compound & symmetry & case & theory & remark & result \\
\hline
P_In defect near the interface between Al2O3 and In-terminated InP(001) & - & 8.6 Å into the InP from interface 2, the lower cation-terminated (001) face of InP against Al2O3, at a site bonded to 4 P & HSE06 & one site in one model; this method missed its lab check; includes rebonding & Franck–Condon (vertical) charge transition level, +1 → 0, above the InP valence band edge 1.30 eV; E_relax after vertical transition (+1 → 0) 0.25 eV; configuration-coordinate difference ΔQ between the +1 and 0 charge states 9.8 amu^½ Å \\
OH + H on Si(100)-(2×1), one each per dimer, OH same-side along the row & - & recoil ejection of H from the surface, primary knock-on atom H, 0.64 Å deeper than the outermost atom, 1 H–Si bond to the slab, directed along the normal toward vacuum, 1.18 nm² cell, 0 K & r²SCAN molecular dynamics & this method missed its lab check on differences between elements' cohesive energies; from the kinematics of one elastic head-on hit from behind, so not a sputtering threshold & minimum He ion energy needed to transfer the threshold recoil energy 5.59 eV; minimum Ne ion energy needed to transfer the threshold recoil energy 19.8 eV; minimum Ar ion energy needed to transfer the threshold recoil energy 37.4 eV; minimum Kr ion energy needed to transfer the threshold recoil energy 76.5 eV; minimum Xe ion energy needed to transfer the threshold recoil energy 119 eV; minimum incident electron energy to transfer the threshold recoil energy 1.65 keV \\
a-In–Ga–Zn–O with cation ratio In:Ga:Zn = 2:1:2 & - & In atom (bonded to 4 O; 3.74 Å from the defect) at an O vacancy with one H 2.2 Å away (charge -1; as H on metal; the missing O was bonded to 1 In and 3 Zn; the metals nearest to the vacant site are Zn at 1.5 Å, In at 1.9 Å, Zn at 2.4 Å, Zn at 2.5 Å and Zn at 3.7 Å) & r2SCAN & such values missed their lab check, which had only other elements; a learned potential made the glass; metals trap two of the electrons, and in HSE06 such forms are almost never as stable as charge +1 & C_Q(¹¹⁵In) 265 MHz; η (EFG) 0.36 \\
dual cation-doped m-HfO2 (P21/c) with Al on 3.12% and Y on 3.12% of cation sites and charge-compensating vacancies on 1.56% of O sites & - & fully relaxed Hf30AlYO63 supercell, one special quasi-random structure & r²SCAN+rVV10 & - & ECN of Al 4.9; average bond length lav of Al 1.907 Å; ECN of Hf 6.6; average bond length lav of Hf 2.123 Å; ECN of Y 6.7; average bond length lav of Y 2.250 Å \\
4H-SiC & P6_3mc & pair made of a carbon-on-silicon antisite and a magnesium-for-silicon substitution, h and k Si sites, moment 2 μB for q = 0 and 1 μB for q = -1, metastable structure for q = -1 & r2SCAN & the spin is unsure; such values missed their lab check & E_rel (q = 0, from the q = -1 geometry) 0.21 eV; mean number of phonons emitted (Huang–Rhys factor) on relaxing in charge state 0 from the charge -1 geometry 2.9; 1D effective phonon energy ħΩ, charge 0, 0/-1 CCD 57 meV; E_rel (q = -1, from the q = 0 geometry) 0.26 eV; mean number of phonons emitted (Huang–Rhys factor) on relaxing in charge state -1 from the charge 0 geometry 3.3; 1D effective phonon energy ħΩ, charge -1, 0/-1 CCD 67 meV \\
polar orthorhombic (Pca21) Hf0.5Zr0.5O2 with Ga on 3.12% of the cation sites and P on 3.12% of the cation sites & - & stress-free, one quasi-random Hf15Zr15GaPO64 cell, single domain, axis 1 the long one and 3 along the polarization as counted from fluorite & PBEsol & not checked against measurements & piezoelectric charge constant d33 -1.6 pm/V; piezoelectric charge constant d31 -4.5 pm/V; piezoelectric charge constant d32 -2.9 pm/V; piezoelectric charge constant d15 -3.5 pm/V; piezoelectric charge constant d24 10.0 pm/V; effective thin-film piezoelectric constant d33,f, clamped in plane, along c -4.02 pm/V \\
HF attack on a GeH2F-SiH3 cluster representing SiGe with Ge–Si bond rupture in aqueous medium & - & 3 additional explicit water molecules, 1 M etchant, direct pathway without adduct formation & ωB97M-V/C-PCM//B3LYP-D4 & this method missed its lab check; ωB97M-V's barriers for Ge and SiGe are far above those from measured etch rates & effective activation Gibbs energy at 25 °C (maximum rise above the lowest preceding minimum, reactants included) 174.3 kJ mol⁻¹; log10 k (Eyring, per bond, k in s⁻¹, 25 °C, 1 M etchant) -17.7 \\
dissociation of adsorbed Si2Cl6 into SiCl2SiCl3* and Cl* on Si-terminated NbSi2(10-12) bearing 3.3 N(CH3)2 per nm² & - & 1.53 nm² of surface per periodic cell & r²SCAN+rVV10//rev-vdW-DF2 & the same calculation in rev-vdW-DF2 missed its lab check on clean surfaces' barriers; the layer rearranges into a higher form than its reference, and a lower one may exist; the search may have missed a lower arrangement of the layer; getting through the layer probably has a higher barrier & TS energy vs. gas-phase reactant -0.59 eV \\
amorphous form of InGaZnO4 & - & O atom (bonded to 1 In, 1 Ga and 1 Zn; 3.22 Å from the defect) at an O vacancy (charge +2; the missing O was bonded to 2 In and 2 Ga; nearest metals In at 2.2 Å, Ga at 2.3 Å, Ga at 2.4 Å, In at 2.7 Å and Ga at 3.3 Å) & r2SCAN & not checked against measurements; a learned potential made the glass; without the cell's charged background, about 0.2 eV higher per unit of positive charge; with the core hole its sign may differ & initial-state oxygen 1s core-electron binding energy minus its mean value in the film without defects -0.16 eV; ΔEB(O 1s, initial state) with respect to the same site in the defect-free cell 0.13 eV \\
bare GaAs(111)B surface in its (2×2) phase & - & reaction AsH2C(CH3)3(g) → AsHC(CH3)3* + H* (dissociative adsorption) at two atoms of one trimer (bare As and bare As), cell cross-section 1.66 nm² parallel to the surface & rev-vdW-DF2//r²SCAN+rVV10 & not checked against measurements & reactant adsorption energy (negative if bound) -0.38 eV; ΔE_rxn from the separated reactants to the product -0.37 eV \\
β-Si3N4(0001) with surface densities of 6.0 NH2/nm² and 6.0 NH/nm² & - & etch step (*N)2(*NH)Si(NH2) + HF(g) + H2O(g) → (*N)2(*NH)SiF + H2O(g) + NH3(g) (HF replacing NH2, with H2O as the proton's relay), simulation cell with a 1.50 nm² cross-section parallel to the surface & ωB97M-V//r²SCAN+rVV10 with a CCSD(T) cluster correction & not checked against measurements & combined adsorption energy of the two reactant molecules before reaction (negative = exothermic) -1.28 eV; reaction energy at infinite separation of both reactants and products -0.99 eV; final-state energy before desorption, relative to the separated reactants -1.80 eV; E_des of both gaseous products 0.81 eV \\
amorphous Ta2O5 with 4.7 OH per nm² & - & etch step *Ta + *OH + HBr(g) → *Ta-Br + H2O(g) (HBr turning OH into H2O), at a site with one Ta that starts bonded to O at 1.86, O at 1.90, O at 1.93, O at 1.97, O at 2.16 and O at 2.17 Å, 1.27 nm² cell & r²SCAN+rVV10 & not checked against measurements; a barrierless path may exist; a better way to the gas may need less; a higher saddle may lie on the way; one patch of a glass that a learned potential made; the saddle covers only a later part of the step; the surface is metastable, as it has a lower form & ΔE_overall (maximum of later-state minus earlier-state energy, incl. desorption) 0.54 eV \\
Gd:HfO2 in the non-polar Pbcn phase, with Gd on 6.25% of cation sites and compensating V_O on 1.56% of O sites & - & Hf30Gd2O63 SQS supercell, one configuration, matched to the polar phase's (001) plane at -2% biaxial strain, own lowest-energy orientation & HSE06 on r²SCAN+rVV10 geometries & not checked against measurements; 4f levels left out & calculated energy gap (counting any defect levels) 4.94 eV \\
Al in place of Si at the coincident-lattice interface between the Si-terminated (111) face of NiSi2 and the Ti-terminated (111) face of TiN & - & solute coverage 1 atom per 0.88 nm², 7:12 coincidence cell, 10.9° rotation, TiN strained -2.8% and -2.8% & RPBE & the same calculation in r2SCAN missed its lab check; an idealized interface, with no sites tried inside the TiN; the conductor would break within itself first & ΔW_sep per solute atom (Rice-Wang), solute on the NiSi2 fracture surface, negative for embrittlement 0.09 eV \\
Cl adsorbed on clean RuAl(110), coverage 16.0 nm⁻² & - & removal of one surface atom as Ru(g), simulation cell with a 1.00 nm² cross-section parallel to the surface & RPBE//r²SCAN+rVV10 & not checked against measurements; a rebuilt layer, which a real surface needn't reach; an upper bound; r2SCAN+rVV10's magnetism here may be an artefact & lowest removal energy found among the sites, with any ligands supplied by the surface 6.53 eV \\
bare monoclinic HfO2(001) & - & C atom (in C5HF6O2; bonded to O and 2 C) of reacted hexafluoroacetylacetone (enol) (split into C5HF6O2 (on Hf and O) and H (on O)), coverage 0.95 per nm² & r²SCAN ΔSCF on r²SCAN+rVV10 geometries & its lab check passed, but had no case like this; the surface is metastable, as it has a lower form; other products may be lower & C 1s binding energy (referenced to the vacuum level of the adsorbate-free surface, calibrated to one measured line) 291.71 eV \\
reaction Cu(hfac)(cod)* → Cu(cyclo[CCH2CH2CHCHCH2CH2CH])(hfac)* + H* on Al-terminated θ-CuAl2(001) precovered with 1.6 hfac per nm² & - & 1.83 nm² cell, cod: 1,5-cyclooctadiene, hfac: hexafluoroacetylacetonate & r²SCAN+rVV10//rev-vdW-DF2 & the same calculation in rev-vdW-DF2 missed its lab check on clean surfaces' barriers; the barrier may be far too high, as the path may not begin at the reactant's lowest pose; the surface itself rearranges; the layer rearranges into a higher form than its reference, and a lower one may exist & TS energy vs. gas-phase reactant -1.32 eV \\
bare InAs(110) & - & etch step *InBr2 + Br2(g) → *InBr2-Br + Br (on 1 As), where Br is shared with In (Br2 splitting its Br-Br bond; once the site has reacted with 2 Br2), 1.57 nm² cell & transition-state theory on rev-vdW-DF2//r²SCAN+rVV10 & not checked against measurements; a higher saddle may lie on the way; a lower path may exist; the saddle covers only a later part of the step; the saddle may be that of another motion & lg k from the beginning of the path, k in s⁻¹, at 25 °C 10.5; lg k from the beginning of the path, k in s⁻¹, at 250 °C 11.3; lg k from the beginning of the path, k in s⁻¹, at 600 °C 11.7 \\
a-In–Ga–Zn–O with cation ratio In:Ga:Zn = 1:4:1 & - & O atom (bonded to 3 In and 1 Ga; 3.11 Å from the defect) at interstitial H (charge -1; as H on metal; nearest metals In at 1.7 Å, Ga at 2.6 Å, In at 2.7 Å, Ga at 2.8 Å and Zn at 2.8 Å) & r2SCAN & not checked against measurements; a learned potential made the glass; usually not the lowest form at this charge; without the cell's charged background, about 0.2 eV higher per unit of positive charge; with the core hole its sign may differ & initial-state oxygen 1s core-electron binding energy minus its mean value in the film without defects 0.09 eV; ΔEB(O 1s, initial state) with respect to the same site in the defect-free cell -0.08 eV \\
amorphous gallium zinc oxide with an atomic Ga:Zn ratio of 1:1 & - & O atom (bonded to 1 Ga and 3 Zn at 1.93 to 2.00 Å), non-defective cell, melt-quench realization 5 & HSE06 on r²SCAN geometries & such values missed their lab check; a learned potential made the glass & nuclear quadrupole coupling constant C_Q of ¹⁷O 3.39 MHz \\
AlN & - & pair made of a carbon-for-nitrogen substitution and a magnesium-for-aluminum substitution, charge -1, spin 1/2, about C3v symmetry, nucleus: Al with 4 N at 1.90 to 1.93 Å, 2.82 Å from the atom with the most spin & DD-PBE0 on HSE06 geometries & the isotropic part lacks core polarization & ²⁷Al isotropic hyperfine coupling constant -3.13 MHz; ²⁷Al anisotropic hyperfine constant b (A∥ = a + 2b) 0.50 MHz \\
reaction Ru(Me-amd)2(CO)2* + O* → Ru(Me-amd)2(CO)* + CO2* on Ru(0001) precovered with 7.5 O per nm² & - & 1.59 nm² cell, Me-amd: N,N'-dimethylacetamidinate & rev-vdW-DF2 & this method missed its lab check on clean surfaces' barriers; the barrier may be far too high, as the path may not begin at the reactant's lowest pose; the barrier may be too low, as DFT didn't follow the whole path; DFT didn't follow the whole path & E_act vs. separately adsorbed reactants 1.89 eV \\
Ga DB backed by three N atoms near the interface of SiO2 with the polar faces of Al0.25Ga0.75N & - & 0.6 Å into the Al0.25Ga0.75N from interface 1, the metal face, (0001), of Al0.25Ga0.75N against SiO2, total charge 0, reaction: Ga• + H2O → Ga-OH + H & r²SCAN+rVV10 & one path at one site in one model; the released atom ends up bonded, not free; more than one step, with one saddle converged; not checked against measurements & ΔETS vs. DB⁰ + H2O(g) -0.85 eV \\
alpha-Bi2Te3 & - & interstitial silver atom & DD-RSH-CAM & a lower state may be missing; this method missed its lab check & maximum stable charge state, q_max 1 e; lower limit of the stable charge states 0.00 e \\